formula & space group & method & net magnetic moment μ [μB/atom] \\
\hline
Cs2Ag2ZnAs2 & C2/m & r2SCAN+rVV10 & 0.00 \\
BeSi2Sb2 & I-4 & r2SCAN+rVV10 & 0.00 \\